Computed values

## Al₃Be₂Li₃Mg₂S₁₀ (No. 4)
r²SCAN results
net magnetic moment μ: 0.00 μ_B/atom

## Na3Sn2GeP3 (P31m)
r2SCAN+rVV10 results
net magnetic moment μ: 0.00 μ_B/atom

## AsO₅Ta (No. 62)
r²SCAN results
net magnetic moment μ: 0.00 μ_B/atom

## Ge₄InKS₄Se₆ (No. 20)
r2SCAN+rVV10 results
net magnetic moment μ: 0.00 μ_B/atom

## Al₂BaZn₃ (No. 5)
r²SCAN results
net magnetic moment μ: 0.00 μ_B/atom

## As₂NiRb₂ (No. 63)
r²SCAN results
net magnetic moment μ: 0.00 μ_B/atom

## HfLaN₂ (No. 194)
r²SCAN results
net magnetic moment μ: 0.00 μ_B/atom

## SrCa2O3 (P-3m1)
r²SCAN results
net magnetic moment μ: 0.00 μ_B/atom

## AgHgO₄V (No. 15)
r²SCAN results
net magnetic moment μ: 0.00 μ_B/atom

## Fe₅MgO₉ (No. 2)
r2SCAN+U results
remark: the magnetic order is undecided
net magnetic moment μ: 0.27 μ_B/atom

## AlHgLiS₅Zn₂ (No. 1)
r2SCAN+rVV10 results
net magnetic moment μ: 0.00 μ_B/atom

## NaTa9Bi2 (P4/mmm)
r²SCAN results
net magnetic moment μ: 0.00 μ_B/atom